Simulation summary

formula & space group & system & theory & remark & ε(1+/1-) − Ev [eV] & Ec − ε(1+/1-) [eV] \\
\hline
tetragonal Mg2ZnN2 & I4/mmm, no. 139 & point defect V(Zn) & r2SCAN with HSE06 band edges & further charges may be stable & 1.25 & 0.08 \\